Computed values

A neutral Al atom on Ge's site in clean strained-Ge (001) surface (2×1, −3.0% in-plane strain) (lateral cell area of 1.20 nm²) was studied in r²SCAN+rVV10, where its mean length of the Al atom's bonds to the host (in the sixth atomic layer) equals 2.42 Å and its mean length of the Al atom's bonds to the host (in the ninth atomic layer) equals 2.42 Å.
A neutral Al atom on Si's site in clean strained-Si (001) surface (2×1, +3.0% in-plane strain) (lateral cell area of 2.51 nm²) was studied in r²SCAN+rVV10 (remark: a bare dimer is flat rather than buckled in some state; a structure isn't fully relaxed; on this stretched face a flat dimer may be lower; the reference has a trapped carrier, so it depends on that one's depth), where its mean length of the Al atom's bonds to the host (in the top atomic layer) equals 2.43 Å, its mean length of the Al atom's bonds to the host (in the third atomic layer (between the dimer rows)) equals 2.47 Å, its mean length of the Al atom's bonds to the host (in the fourth atomic layer (between the dimer rows)) equals 2.47 Å and its mean length of the Al atom's bonds to the host (in the ninth atomic layer) equals 2.45 Å.